DFT results

At the HISS level, a Si vacancy near the interface of SiO₂ on the (11̄00) face of 4H-SiC (4H-SiC side of interface 1, depth 2.8 Å, site with 4 C neighbors) (remark: one site in one model; the defect moves or rebonds away from this site; the same calculation in HSE06 missed its lab check) shows a transition level above valence band of 4H-SiC (+2/+1) of 1.32 eV and a transition level above valence band of 4H-SiC (+1/-1) of 2.12 eV.

At the DFT-HSE06 level, Si in place of C close to the boundary between the Al₂O₃ film and the 4H-SiC(0001) substrate (3.2 Å inside 4H-SiC from interface 2, where its C face (0001̄) meets Al₂O₃, site bonded to 4 Si) (remark: one site in one model; one charge is only metastable; this method missed its lab check) shows a transition level above valence band of 4H-SiC (+2/+1) of -0.18 eV, a transition level below conduction band of 4H-SiC (+2/+1) of 3.31 eV, a transition level above valence band of amorphous Al2O3 (+2/+1) of 2.33 eV and a transition level below conduction band of amorphous Al2O3 (+2/+1) of 3.10 eV.